crystal  space group  system  functional  result
Al2SnCo  Cmcm  with the lattice vectors of CoGaAl2  r2SCAN+rVV10  near-Fermi-level density of states (DOS, window half-width ≈ 0.2 eV) 0.391 states/eV per atom
MoNbC2  P-6m2  -  r²SCAN  near-Fermi-level density of states (DOS, window half-width ≈ 0.2 eV) 0.496 states/eV per atom; ⟨vF⟩ 3.650 10⁵ m/s; arithmetic mean of the Voigt and Reuss shear moduli 164.4 GPa; polycrystalline Young's modulus (Hill) 420.6 GPa; C11 519.5 GPa; C12 220.4 GPa
Al2Sr6O  Fm-3m  -  r2SCAN+rVV10  near-Fermi-level density of states (DOS, window half-width ≈ 0.2 eV) 1.155 states/eV per atom
Hf2CoAl4  Cm  -  HSE06  near-Fermi-level density of states (DOS, window half-width ≈ 0.2 eV) 0.432 states/eV per atom